Within r²SCAN, full-Heusler Fe2TaAl (Fm-3m) is found to have a theoretical least direct gap of 0.78 eV and a theoretical band gap with spin-orbit coupling of 0.68 eV.